Calculated properties

When hexagonal ZrSiC2 (space group P63mc, hexagonal) is calculated with optB88-vdW, the average electron effective mass is 0.50 mₑ.